{"formula": "Cu2B2O5", "sg": "P-1", "xc": "HSE06", "calculated least direct gap [eV]": 3.91, "density [g/cm³]": 4.00, "energy above competing phases [meV/atom]": 72}
{"formula": "DyFeSi", "sg": "P4/nmm, No. 129", "xc": "r2SCAN", "bulk modulus [GPa]": 95}
{"formula": "YPd₄Cu₆Au₂", "sg": "Immm, No. 71", "case": "(013) surface", "xc": "r2SCAN", "surface energy [J/m²]": 1.47}
{"formula": "LiPt5Cu3", "sg": "P-3m1", "case": "(0001) surface", "xc": "RPBE", "adsorption energy of O by RPBE [eV]": 1.97}